Computed values

| formula | space group | functional | remark | E_f [eV/atom] |
|---|---|---|---|---|
| CdSrICl3 | R3m | PET-OMat-S (machine-learned potential) | doubtful: it relaxed to a cell whose proportions differ from the given one's by over 8% | -1.7 |
| ReGa | #198 | HSE | doubtful: it includes the strain energy of another functional's geometry | 0.1 |
| CaZnGa | #194 | PET-OMAD-S (machine-learned potential) | - | -0.4 |
| La2Zn3Ge | #25 | AM05 | - | -0.5 |